{"compound": "gas-phase dissociative ionization e⁻ + Ga(NMe2) → Ga + NMe2⁺ (rearranged) + 2 e⁻", "method": "CCSD(T)//ωB97X-D3(BJ)", "remark": "not checked against measurements", "thermochemical threshold at 0 K [eV]": 8.92}